InBSb<sub>2</sub> (Pmma) | LDA (VWN) | theoretical band gap: 0.00 eV
CdIn2Se4 (I-42m), -1.2% biaxial strain in the (001) plane | HSE06@PBE | theoretical band gap: 1.49 eV [experiment: unstrained CdIn2Se4 (phase not stated): band gap 1.55 eV (298 K)]
Li2PNbS6 (R3), +2% uniaxial strain along [1-100], other dimensions held | optB88-vdW | theoretical band gap: 0.72 eV
Cd<sub>2</sub>HgS<sub>2</sub>Se (P3m1) | HSE06 | theoretical band gap: 1.04 eV